Computed values

We ran r2SCAN on SnCSi2O8 (C2) and found that its formation energy is -2.06 eV per atom. We ran PET-OMat-S (machine-learned potential) on Sn4GeSi7 (Cm) and found that its shear modulus (Hill average) is 34.28 GPa, its Young's modulus (Hill average) is 85.80 GPa, its Poisson's ratio (Hill average) is 0.251, its Vickers hardness (empirical estimate) is 5.177 GPa, its longitudinal speed of sound in a polycrystal is 5.050 km/s and its transverse speed of sound in a polycrystal is 2.911 km/s. When Hf2TiNbN4 (Imma) (Imma order with 46% unlike pairs) is calculated with r2SCAN, the volume is 10.9 Å³ per atom. When a sheet of MgZnAsCl is calculated with PBE+U (remark: doubtful), the ionization energy is 4.86 eV. We ran PBEsol on Pb2TiNbO6 (P4/mmm) and found that its bulk modulus is 191 GPa. We ran PBEsol on ordered Ge0.5Si2.5N4 (R-3m) and found that its lattice constant a is 5.528 Å, its lattice constant c is 13.61 Å, its density is 4.498 g/cm³, its mean distance to the nearest neighbour is 1.817 Å, its shortest distance from N to its first shell of neighbours is 1.778 Å and its longest distance from N to its first shell of neighbours is 1.952 Å. When ScTaSbP (P-6m2) (P-6m2 order with 35% unlike pairs) is calculated with PBEsol, the density is 8.163 g/cm³, the mean distance to the nearest neighbour is 2.587 Å, the lattice constant a is 3.673 Å and the lattice constant c is 26.37 Å. When gallium(II) sulfide (I4/mcm) is calculated with LDA, the calculated band gap is 0.00 eV. When GaS (hexagonal, P63/mmc) is measured, the band gap is 2.59 eV (indirect).